Pb4SSe2Te in P2/m, monoclinic, neutral Pb antisite on the Te site, 32-atom cell
functional: DD-r2SCANH
remark: doubtful: the moment doesn't fit the electron count, so bands are partly filled on this k-mesh
total spin magnetic moment of the cell: 1.5 μB
largest local spin magnetic moment μ_spin: 0.400 μB

Li2SrSe2 in P-3m1, trigonal, neutral Sr interstitial, 30-atom cell
functional: WC
largest local spin magnetic moment μ_spin: 0.000 μB

ScOBr, neutral Br monovacancy in a sheet, 24-atom cell
functional: TASK
remark: doubtful
electron affinity (EA): 3.31 eV

BeZn3SeTe3 in Cm
functional: SevenNet-l3i5 (machine-learned potential)
lowest optical phonon frequency at Γ (imaginary shown as negative): 42.80 cm-1

RhNi3 in Pmmn, (100) surface, 8.2 Å film
functional: PET-OMat-S (machine-learned potential)
surface energy: 1.91 J/m^2

MgLa2YO in P4/mmm, tetragonal, F atom occupying an O lattice site, 1 in 6
functional: r2SCAN meta-GGA
DOS within ~0.4 eV of E_F: 0.813 states/eV per atom

SnSiO4 in Cmmm, (010) surface, 12.9 Å film
functional: DFT (PBEsol)
electron affinity (EA): 5.77 eV

NbMoO4 in I-4m2, neutral Nb-on-Mo antisite, 30-atom cell
functional: r2SCAN+rVV10
DOS within ~0.4 eV of E_F: 0.189 states/eV per atom

InGa2Te3 in C2/m, monoclinic, sheet, 2 layers
functional: HSE06+D3
valence band maximum below the vacuum level: 5.42 eV

YVO4 in I4_1/amd, tetragonal, As atom occupying a vanadium lattice site, 1 in 8
functional: r2SCAN+rVV10
ΔE_sub: 3.96 eV

Fe3RhCo2 in P4/mmm, (110) surface, 6.0 Å film
functional: DFT (PBEsol)
E_vac − E_F: 4.94 eV

Sr3Ir2Ga4 in C2/m, monoclinic, (0 1 0) facet, 6.7 Å film
functional: DFT (PBEsol)
DOS within ~0.2 eV of E_F: 0.534 states/eV per atom

TiMoSe2Te2 in P3m1, trigonal, I atom occupying a Te lattice site (next to 3 Mo), 25% I
functional: optB88-vdW
DOS within ~0.4 eV of E_F: 0.662 states/eV per atom

ZrRuSi in Cc, monoclinic
functional: r2SCAN meta-GGA
lattice constant a: 9.970 Å
b lattice parameter: 11.53 Å
c-axis length: 6.688 Å

FrLi3S2 in P-3m1, trigonal
functional: HSE06 hybrid DFT
strong optical absorption onset E_onset at 10 μm⁻¹: 4.520 eV
reflectance (589 nm): 7.185 %
refractive index at 589 nm: 1.732
imaginary refractive index (589 nm): 0.000
refractive index at 193 nm: 1.123
imaginary refractive index (193 nm): 0.835

InGa3Al2P6 in C2, monoclinic, neutral In interstitial, 36-atom cell, from the pure elements
functional: MACE-MPA-0 (machine-learned potential)
E_form: 2.99 eV

cubic Cu3N, Rh atom occupying a Cu lattice site, 1 in 24
functional: r2SCAN+D3(BJ)
ΔE_sub: 1.16 eV

Ca6ZnAl in I4/mmm, tetragonal, (1 0 0) facet, 10.5 Å film
functional: HSEsol
remark: doubtful: it includes the strain energy of another functional's geometry
surface energy: 0.58 J/m^2

YLuSc2In2O in Cmcm, orthorhombic
functional: DFT (PBEsol)
remark: doubtful: it relaxed to a cell whose proportions differ from the given one's by over 8%
calculated E_g: 0.00 eV

Hg2Zn3Se5 in Imm2, orthorhombic
functional: SevenNet-0 (machine-learned potential)
lowest optical phonon frequency at Γ (imaginary shown as negative): 26.17 cm-1

Fe2P2O7 in C2/m, monoclinic, (0 1 0) facet, 4.0 Å film
functional: r2SCAN meta-GGA
net spin moment: 0.73 μB/atom

YNi2CuGa4 in R-3m, rhombohedral, (11-20) facet, 8.1 Å film
functional: DFT (PBEsol)
remark: doubtful
DOS within ~0.2 eV of E_F: 0.456 states/eV per atom

La2Au4ZnGa3 in P-4m2, tetragonal, In atom occupying a Ga lattice site (5-fold site), 1 in 12
functional: PET-OMat-S (machine-learned potential)
ΔE_sub: 0.39 eV

LaRhAl2, (001) film, about 11 Å thick (on the ordered crystal's own axes), with In for the outermost Al
functional: DFT (PBEsol)
DOS within ~0.2 eV of E_F: 0.726 states/eV per atom